Calculated properties

According to a mean-field microkinetic model on RPBE//rev-vdW-DF2 (worse than guessing on published processes), thermal ALD of Mo on Mo(110) from MoI4, then Zn(C2H5)2 (doses: 10 Pa for 2 s then 100 Pa for 10 s, with 5 s purges) (remark: this model missed its lab check; no growth of Mo, with solid C favoured; that may be false, as this functional puts deposition too far uphill) has a net Mo growth per cycle (400 °C) of 0.00 atoms/nm².